Calculated properties

r2SCAN meta-GGA predicts that Ti substituting for Al at the Σ3 (111)[1-10] symmetric tilt grain boundary in CsCl-type NiAl (7.04 solute atoms per nm²) has a shortest Ti–Ni interatomic distance of 2.40 angstrom, a shortest Ti–Al interatomic distance of 2.93 angstrom, a QTAIM (Bader) atomic charge of the Ti solute of 1.38 e and an increase in normal expansion over the pure, solute-free grain boundary of 0.04 angstrom.